Simulation summary

Calculations on B1 La1 O5 Ti1 in P2₁/c (treated as non-magnetic) with r²SCAN yield a calculated density of 4.83 g/cm³ and an E_coh per atom of 6.91 eV per atom.
With r²SCAN+rVV10, we obtain for Br2 Hg3 Se2 in I2₁3 a calculated density of 7.50 g/cm³, a decomposition energy (negative if stable) of -49 meV per atom and an E_coh per atom of 1.96 eV per atom. As measured, Br2 Hg3 Se2 (phase not stated) has a density of 7.598 g/cm³ (single crystal).
With r²SCAN, we obtain for lutetium tetraboride (LuB₄) in P4/mbm a calculated density of 7.43 g/cm³, a decomposition energy (negative if stable) of -94 meV per atom, an E_coh per atom of 6.42 eV per atom and an electronic density of states at the Fermi level N(EF) of 0.09 per eV per atom. Experiment gives it a density of 7.37 g/cm³ (X-ray lattice parameters).
Calculations on La3 Nb1 Sb5 in P6₃/mcm with r²SCAN+rVV10 yield a calculated density of 7.47 g/cm³, a decomposition energy (negative if stable) of 42 meV per atom, an E_coh per atom of 4.80 eV per atom and an electronic density of states at the Fermi level N(EF) of 0.42 per eV per atom.